Computed values

According to r2SCAN, the 193Ir Mössbauer spectrum of LaNiIr (C2/m) has a mean isomer shift against Ir metal of 1.31 mm/s. At the r2SCAN level, Pr5Ni6In11 (Cmmm) shows a states at the Fermi level per eV per atom of its element (Pr 5d) of 0.44, a states at the Fermi level per eV per atom of its element (Ni 3d) of 0.46, a states at the Fermi level per eV per atom of its element (In 5s) of 0.031 and a states at the Fermi level per eV per atom of its element (In 5p) of 0.19. According to r2SCAN, hexagonal LaYZn2Ge2 (P63/mmc) has an electrons per atom (filled shells, Zn 3d) of 9.9, a band centre from the Fermi level (filled shells, Zn 3d) of -7.67 eV, an electrons per atom (filled shells, Ge 4s) of 1.4, a band centre from the Fermi level (filled shells, Ge 4s) of -8.72 eV, an electrons per atom (filled shells, Ge 4p) of 3.5 and a band centre from the Fermi level (filled shells, Ge 4p) of -2.47 eV. According to r2SCAN, trigonal Ta4Nb2W3 (P-3m1) has an interband ε2 (3 eV) of 18 and an interband ε2 (5 eV) of 20. At the r2SCAN level, the 151Eu Mössbauer resonance in monoclinic K3Eu(AsO4)2 (P21/m) shows an isomer shift against EuF3 (Eu) of 1.0 mm/s. At the r2SCAN level, rhombohedral LaScAl4 (R-3m) shows a quadrupole coupling size (Sc) of 3.26 MHz and a highest NQR line (Sc) of 0.698 MHz. According to r2SCAN, tetragonal AgMn2InS4 (I-42m) has an electron density of states mass of 0.34 m_e, an effective density of conduction states at 300 K of 5e+18 per cm³, a distance to the next conduction band of its spin of 0.86 eV, a hole mass of 3.6 m_e, a hole density of states mass of 6.8 m_e and an effective density of valence states at 300 K of 4.5e+20 per cm³. According to r2SCAN, tetragonal Ti2NbGe (P4/mmm) has a formation energy of -0.4 eV per atom. At the r2SCAN level, tetragonal BaIn2Ge2 (I4/mmm) shows a colour CIELAB (L*) of 77, a colour CIELAB (a*) of 1, a colour CIELAB (b*) of 0.00 and a colour CIELAB (C*) of 1. According to r2SCAN, rhombohedral Ba2Pd6SiSb (R-3m) has a nearest neighbours (Pd–Si) of 2.40 Å, a nearest neighbours (Pd–Sb) of 2.59 Å and a nearest neighbours (Ba–Pd) of 3.24 Å. At the r2SCAN level, orthorhombic Y2AgGe3 (Fmmm) shows a mean interband ε2 from 800 to 2500 nm of 28. At the r2SCAN+rVV10 level, trigonal RaCd2P2 (P-3m1) shows a mean electron effective mass of 0.12 electron masses. According to r2SCAN, tetragonal CuPS3 (P42/mnm) has an electron density of states mass of 4.4 m_e, an effective density of conduction states at 300 K of 2.4e+20 per cm³, a distance to the next conduction band of 0.00 eV, a hole mass of 1.9 m_e, a hole density of states mass of 4.2 m_e and an effective density of valence states at 300 K of 2.2e+20 per cm³. At the r2SCAN level, Ca4AgGa (P4/mmm) shows a volume of 31 Å³ per atom. At the r2SCAN level, YbRhB4 (Pbam) shows a states at the Fermi level per eV per atom of its element (Yb 5d) of 0.14, a states at the Fermi level per eV per atom of its element (Yb 4f) of 1.26, a states at the Fermi level per eV per atom of its element (Rh 4d) of 0.51 and a states at the Fermi level per eV per atom of its element (B 2p) of 0.16. At the r2SCAN level, tetragonal Ti2Co (I4/mmm) shows a magnetisation of 0.15 T and a spin polarisation at Fermi level of 5 %.